Computed values

Calculations on SiMe3Cl adsorbed on α-cristobalite SiO2(101) with 4.9 NH2 per nm² (adsorbed without dissociation, 0.61/nm²) with r2SCAN+rVV10 (remark: the surface is metastable, as it has a lower form) yield a minimum nonbonded Cl(ads)···H(surf) distance of 2.69 angstrom and a maximum change in Si–Cl bond length upon adsorption of 0.022 angstrom.